Computed values

When a (010) film of Au4CuGa (about 11 Å thick ({001} on the underlying tetragonal axes), with Pd for the outermost Au) is calculated with DFT (PBEsol), the WF is 5.01 eV. When Y5TaNbO12 [C2] is calculated with DFT (r2SCAN), the ρ_calc is 5.927 g/cc, the mean NN distance is 2.125 Å, the lattice parameter a is 12.36 Å, the cell parameter along the b axis is 5.868 Å, the length of lattice vector c is 7.372 Å and the ∠(a, c) of the conventional cell is 107.5 degrees. We ran MS-B86bl on a substitutional Ga impurity at the Al site (site 2 of 3) in tetragonal TaIr4Al5 [P4/mmm] (1 in 20) and found that its D(E) averaged from about 0.4 eV below to about 0.4 eV above E_F is 0.265 states/eV per atom. We ran HSE12s on hexagonal ScCoGe [P-62m] and found that its calculated bandgap energy is 0.00 eV. When the (010) surface of Y2PdGa2 [C2/m] (8.6 Å film) is calculated with r2SCAN+SOC, the D(E) averaged from about 0.2 eV below to about 0.2 eV above E_F is 0.750 states/eV per atom. When hexagonal Hf6ZnSn2(10-10) [P-62m] (13.2 Å film) is calculated with DFT (r2SCAN), the WF is 4.06 eV. We ran SevenNet-l3i5 (machine-learned potential) on hexagonal SrTiSn3(11-20) [P63/mmc] (10.4 Å film) and found that its surface formation energy is 0.67 J/m2. When a substitutional Re impurity at the Nb site in M-GdNbO4 (25% Re) is calculated with DFT (PBEsol), the lattice parameter a is 6.983 Å, the cell parameter along the b axis is 11.01 Å, the length of lattice vector c is 5.062 Å, the mean dopant-site bond length (CN = 4) is 1.888 Å and the lattice volume change on a per-atom basis is -0.557 %. When triclinic SrCaPdNiAs4 [P1] is calculated with MACE-MPA-0 (machine-learned potential), the volume is 20.7 Å³ per atom. When P substituting for Se (2-fold site) in PtTeSe4 [C2/m] (1 in 24) is calculated with optB88-vdW, the D(E) averaged from about 0.4 eV below to about 0.4 eV above E_F is 0.357 states/eV per atom. We ran DFT (r2SCAN) on the neutral Zr self-interstitial in trigonal Na2ZrF6 [P-31m] (27-atom cell) (remark: doubtful) and found that its largest local magnetic moment (spin contribution) is 0.576 Bohr magnetons. When the (100) surface of TiNbO4 [Pmma] (5.8 Å film) is calculated with r2SCAN+D3(BJ), the largest local magnetic moment (spin contribution) is 0.242 Bohr magnetons. We ran DFT-LDA on a neutral vacant Mo site (site 1 of 2) in trigonal TiMo2Se6 [P3m1] (36-atom cell, from the pure elements) (remark: doubtful: it includes the strain energy of another functional's geometry) and found that its defect formation enthalpy ΔH_f is 5.32 eV. We ran HSEsol on monoclinic Ca2Hf3O8(100) [C2/m] (15.7 Å film) and found that its calculated bandgap energy is 4.57 eV. We ran DFT (PBEsol) on neutral Pd on the Ge site in orthorhombic Pd4Ge [Cmmm] (30-atom cell, Ge-rich) and found that its defect formation enthalpy ΔH_f is 3.66 eV. We ran rev-vdW-DF2 on an atomically thin sheet of trigonal ordered HfS1.5Se0.5 [P-3m1] (1 layer) and found that its heat of formation is -1.57 eV/atom. We ran hybrid DFT (HSE06) on Ca2Nb2O7 [C2/m] and found that its calculated E_g^dir is 5.880 eV. When the (001) surface of MoCoGe [Pnma] (6.9 Å film) is calculated with hybrid DFT (HSE06), the calculated bandgap energy is 0.00 eV. When trigonal RbLiPdF6 [P312] is calculated with PET-MAD-S 1.6 (machine-learned potential), the lowest optical-branch frequency at the BZ center (negative for an imaginary mode) is 68.16 cm⁻¹. We ran PET-MAD-S 1.6 (machine-learned potential) on trigonal Fr2KI3 [P-3m1] and found that its volume is 55.5 Å³ per atom. When tetragonal SrRhZn(100) [P4/nmm] (11.2 Å film) is calculated with r2SCAN+rVV10+SOC (remark: doubtful), the D(E) averaged from about 0.2 eV below to about 0.2 eV above E_F is 0.462 states/eV per atom. When monoclinic ordered Ta0.5Nb0.5S2 [C2/m] is calculated with DFT-LDA, the D(E) averaged from about 0.4 eV below to about 0.4 eV above E_F is 0.662 states/eV per atom. When tetragonal Ba3ZnN2O(110) [P4/mmm] (14.4 Å film) is calculated with hybrid DFT (HSE06), the calculated bandgap energy is 1.26 eV. When the (100) surface of CuMnBiSe3 [P21/m] (15.1 Å film) is calculated with r2SCAN+rVV10 (remark: not the ground state; doubtful: it includes the strain energy of another functional's geometry), the surface formation energy is 0.35 J/m2. We ran DFT-LDA on a substitutional Se impurity at the S site (site 3 of 4) in triclinic MgMo3S4 [P-1] (1 in 16) (remark: doubtful: it includes the strain energy of another functional's geometry) and found that its substitution energy E_sub is 0.58 eV. We ran DFT (r2SCAN) on a neutral Rh-on-P antisite (9-fold site) in TaRhP [P31m] (27-atom cell) and found that its mean radial displacement of the defect's first coordination shell (positive outward) is 0.029 Å and its largest displacement of a host atom is 0.062 Å. We ran MS1 on monoclinic Cu4CoSn2S7 [C2] (remark: not the ground state; doubtful: it includes the strain energy of another functional's geometry) and found that its heat of formation is -0.33 eV/atom. When monoclinic Nb4MoW3B4 [Cm] is calculated with DFT (r2SCAN), the D(E) averaged from about 0.4 eV below to about 0.4 eV above E_F is 0.298 states/eV per atom and the mixing energy relative to NbMoB and NbWB in the Cmcm structure is -0.764 meV/atom. We ran DFT (PBEsol) on triclinic WMo4Al [P-1] and found that its Debye characteristic temperature from elastic data is 437.1 K. When a substitutional As impurity at the S site in tetragonal Mg2CuGaS4 [I-42m] (1 in 16) is calculated with hybrid DFT (HSE06) (remark: doubtful: the cell isn't fully relaxed), the substitution energy E_sub is 2.71 eV. When tetragonal TiNb(110) [P4/mmm] (14.5 Å film) is calculated with DFT (PBEsol), the surface formation energy is 2.18 J/m2. When Cs substituting for Rb in RbI3 [Pnma] (1 in 8) is calculated with DD-r2SCANH, the calculated largest spacing between adjacent energy levels near the Fermi level is 3.443 eV and the calculated electronic gap between occupied and empty levels is 3.443 eV.